Calculations on ZnSO4·H2O (space group C2/c) with r²SCAN yield a number of electrons in occupied 3d states per Zn atom of 10, a Zn 3d-band center vs. VBM (occupied states) of -3.93 eV, a number of electrons in occupied 1s states per H atom of 0.4, a H 1s-band center vs. VBM (occupied states) of -7.66 eV, a number of electrons in occupied 3p states per S atom of 1.2 and a S 3p-band center vs. VBM (occupied states) of -6.29 eV. Calculations on Ca4SnSe5 (space group C2/m) with r2SCAN+rVV10 yield a number of electrons in occupied 5s states per Sn atom of 1.9, a Sn 5s-band center vs. VBM (occupied states) of -5.16 eV, a number of electrons in occupied 5p states per Sn atom of 1.7, a number of electrons in occupied 4p states per Se atom of 5.2 and a Se 4p-band center vs. VBM (occupied states) of -2.22 eV. With r²SCAN, we obtain for LaCrO4(OH) (space group P21/c) a number of electrons in occupied 5d states per La atom of 1.0, a La 5d-band center vs. VBM (occupied states) of -2.64 eV, a number of electrons in occupied 4f states per La atom of 0.2, a La 4f-band center vs. VBM (occupied states) of -1.74 eV, a number of electrons in occupied 3d states per Cr atom of 3.9 and a Cr 3d-band center vs. VBM (occupied states) of -3.74 eV. Calculations on Ca5Sb2P (space group Pnma) with r2SCAN+rVV10 yield a number of electrons in occupied 5s states per Sb atom of 1.8, a Sb 5s-band center vs. VBM (occupied states) of -9.12 eV, a number of electrons in occupied 5p states per Sb atom of 5.0, a Sb 5p-band center vs. VBM (occupied states) of -2.22 eV, a number of electrons in occupied 3p states per P atom of 5.0 and a P 3p-band center vs. VBM (occupied states) of -2.56 eV. With r²SCAN, we obtain for Ca2Mn2As2N (space group I4/mmm) a number of electrons in occupied 3d states per Mn atom of 5.4, a mean energy of the filled manganese 3d states measured from the Fermi level of -3.23 eV, a number of electrons in occupied 4s states per As atom of 1.8, a mean energy of the filled arsenic 4s states measured from the Fermi level of -10.63 eV, a number of electrons in occupied 4p states per As atom of 4.6 and a mean energy of the filled arsenic 4p states measured from the Fermi level of -2.40 eV. Calculations on BaSrCuGeSi2 (space group Fmmm) with r²SCAN yield a number of electrons in occupied 5p states per Ba atom of 6.0, a mean energy of the filled barium 5p states measured from the Fermi level of -13.64 eV, a number of electrons in occupied 3d states per Cu atom of 9.8, a mean energy of the filled copper 3d states measured from the Fermi level of -3.27 eV, a number of electrons in occupied 4s states per Ge atom of 1.5 and a mean energy of the filled germanium 4s states measured from the Fermi level of -8.64 eV. With r²SCAN, we obtain for SrAgAu (space group Pnma) a number of electrons in occupied 4d states per Ag atom of 9.9, a mean energy of the filled silver 4d states measured from the Fermi level of -4.89 eV, a number of electrons in occupied 5d states per Au atom of 9.8 and a mean energy of the filled gold 5d states measured from the Fermi level of -4.55 eV. With r²SCAN, we obtain for ScNiRh2 (space group P4/mmm) a number of electrons in occupied 3d states per Sc atom of 1.9, a mean energy of the filled scandium 3d states measured from the Fermi level of -2.59 eV, a number of electrons in occupied 3d states per Ni atom of 8.8, a mean energy of the filled nickel 3d states measured from the Fermi level of -1.77 eV, a number of electrons in occupied 4d states per Rh atom of 8.4 and a mean energy of the filled rhodium 4d states measured from the Fermi level of -2.56 eV. With r²SCAN, we obtain for YPd8Ag2 (space group C2/m) a number of electrons in occupied 4d states per Y atom of 1.9, a mean energy of the filled yttrium 4d states measured from the Fermi level of -2.82 eV, a number of electrons in occupied 4d states per Pd atom of 9.4, a mean energy of the filled palladium 4d states measured from the Fermi level of -2.25 eV, a number of electrons in occupied 4d states per Ag atom of 9.8 and a mean energy of the filled silver 4d states measured from the Fermi level of -4.21 eV. With r2SCAN+rVV10, we obtain for C10H10Cl2N6O2Zn (space group P21/m) a number of electrons in occupied 2p states per N atom of 3.7, a N 2p-band center vs. VBM (occupied states) of -4.55 eV, a number of electrons in occupied 1s states per H atom of 0.6, a H 1s-band center vs. VBM (occupied states) of -6.36 eV, a number of electrons in occupied 3p states per Cl atom of 5.7 and a Cl 3p-band center vs. VBM (occupied states) of -0.74 eV. With r2SCAN+rVV10, we obtain for Na2CaZrSe4 (space group P2/m) a number of electrons in occupied 4d states per Zr atom of 2.6, a number of electrons in occupied 4p states per Se atom of 5.0 and a Se 4p-band center vs. VBM (occupied states) of -1.99 eV. With r²SCAN, we obtain for SrTaO3 (space group P4/mbm) a number of electrons in occupied 5d states per Ta atom of 2.9, a mean energy of the filled tantalum 5d states measured from the Fermi level of -5.99 eV, a number of electrons in occupied 2p states per O atom of 5.1 and a mean energy of the filled oxygen 2p states measured from the Fermi level of -6.88 eV. Calculations on MgPdZnGa2 (space group P21/m) with r²SCAN yield a number of electrons in occupied 4d states per Pd atom of 9.4, a mean energy of the filled palladium 4d states measured from the Fermi level of -4.06 eV, a number of electrons in occupied 3d states per Zn atom of 9.9, a mean energy of the filled zinc 3d states measured from the Fermi level of -8.13 eV, a number of electrons in occupied 4s states per Ga atom of 1.3 and a mean energy of the filled gallium 4s states measured from the Fermi level of -6.84 eV. With r²SCAN, we obtain for Rh2AgB (space group P-3m1) a number of electrons in occupied 4d states per Rh atom of 8.3, a mean energy of the filled rhodium 4d states measured from the Fermi level of -2.62 eV, a number of electrons in occupied 4d states per Ag atom of 9.8, a mean energy of the filled silver 4d states measured from the Fermi level of -4.29 eV, a number of electrons in occupied 2p states per B atom of 2.2 and a mean energy of the filled boron 2p states measured from the Fermi level of -4.89 eV. With r²SCAN, we obtain for Zr2BS (space group P63/mmc) a number of electrons in occupied 4d states per Zr atom of 2.9, a mean energy of the filled zirconium 4d states measured from the Fermi level of -2.76 eV, a number of electrons in occupied 2p states per B atom of 2.6, a mean energy of the filled boron 2p states measured from the Fermi level of -1.88 eV, a number of electrons in occupied 3p states per S atom of 4.6 and a mean energy of the filled sulfur 3p states measured from the Fermi level of -4.78 eV. With r²SCAN, we obtain for Zr2ZnGe2 (space group C2/m) a number of electrons in occupied 4p states per Ge atom of 3.2 and a mean energy of the filled germanium 4p states measured from the Fermi level of -3.73 eV.